Calculated properties

Task: estimate the r2SCAN result for Mg6RhGa2 (P-62m).
Answer: hyperbolic bandwidth 0.00 eV and average interband ε₂ between 800 and 2500 nm 56

Q: What does r2SCAN give for MnNi6As (P4/mmm)?
A: The hyperbolic bandwidth is 0.00 eV and the average interband ε₂ between 800 and 2500 nm is 44.

Task: estimate the r²SCAN+U result for SrNbV2O8 (P-3m1).
Answer: hyperbolic bandwidth 0.14 eV and average interband ε₂ between 800 and 2500 nm 3.9

Q: What does r2SCAN give for Ni6ZnAl (P4/mmm)?
A: The hyperbolic bandwidth is 0.00 eV and the average interband ε₂ between 800 and 2500 nm is 49.

Task: estimate the r2SCAN result for CaAg6Ga2 (P4/mmm).
Answer: hyperbolic bandwidth 0.00 eV and average interband ε₂ between 800 and 2500 nm 48

Q: What does r²SCAN+rVV10 give for BaSrPtGe (R3m)?
A: The hyperbolic bandwidth is 0.00 eV and the average interband ε₂ between 800 and 2500 nm is 28.

Q: What does r2SCAN give for Sr2Pt3CuAl4 (P-4m2)?
A: The hyperbolic bandwidth is 0.00 eV and the average interband ε₂ between 800 and 2500 nm is 44.

Q: What does r2SCAN give for ordered Mg0.5Zn2.5Rh2 (C2/m)?
A: The hyperbolic bandwidth is 0.00 eV and the average interband ε₂ between 800 and 2500 nm is 29.

Task: estimate the r2SCAN result for BaSrCu4Si2 (P-6m2).
Answer: hyperbolic bandwidth 0.00 eV and average interband ε₂ between 800 and 2500 nm 20

Task: estimate the r2SCAN result for TiPd6Al5 (Immm).
Answer: hyperbolic bandwidth 0.00 eV and average interband ε₂ between 800 and 2500 nm 44

Task: estimate the r2SCAN result for Rh12Si5 (I4/m).
Answer: hyperbolic bandwidth 0.00 eV and average interband ε₂ between 800 and 2500 nm 55

Task: estimate the r2SCAN result for NdB2C2 (P4/mbm).
Answer: hyperbolic bandwidth 0.00 eV and average interband ε₂ between 800 and 2500 nm 6.7